Compound & Symmetry & Functional & Result \\
\hline
SrRh$_{2}$Si$_{2}$ & Fddd & r2SCAN & average net Bader charge per Sr atom 1.44 e; average net Bader charge per Rh atom -1.28 e; average net Bader charge per Si atom 0.55 e \\
Ba$_{2}$CaSn$_{2}$Sb$_{4}$ & C2/m & r²SCAN+rVV10 & wavelength of the reflectance dip 690 nm; reflectivity at the bottom of the spectral dip 38 % \\
Rb$_{2}$ZnCl$_{4}$ & Pnma & r²SCAN+rVV10 & formation energy per atom -1.99 eV atom⁻¹ \\
Mn$_{3}$Fe$_{2}$Ge$_{3}$O$_{12}$ & Ia-3d & r²SCAN+U & rigidity modulus 58.2 GPa; E 154 GPa; negative ratio of transverse to axial strain 0.32; crystal density 5.14 g/cc; bulk modulus of elasticity 145 GPa; universal anisotropy index (5G_V/G$_{R}$ + K$_{V}$/K$_{R}$ − 6) 0.02 \\
Co$_{2}$Ni$_{8}$Pd & C2/m & r2SCAN & formation energy per atom 0.01 eV atom⁻¹ \\
Li$_{2}$Sr$_{3}$Tl & P-3m1 & r2SCAN & reflectance at 450 nm 56 %; reflectance at 550 nm 55 %; reflectance at 633 nm 50 %; reflectance at 650 nm 50 % \\
Mg$_{2}$PtGa$_{3}$ & P6$_{3}$/mmc & r2SCAN & mean imaginary part of the interband dielectric function from 800 to 2500 nm 30 \\
K$_{2}$BiF$_{8}$ & C2/m & r2SCAN & electric field gradient V$_{zz}$ at K -2.18 ×10²¹ V/m²; electric field gradient asymmetry η at the potassium nucleus 0.55; magnitude of the K quadrupole coupling constant 3.17 MHz; K NQR frequency ν$_{NQR}$ (highest line) 1.67 MHz; electric field gradient V$_{zz}$ at Bi -8.60 ×10²¹ V/m²; electric field gradient asymmetry η at the bismuth nucleus 0.95 \\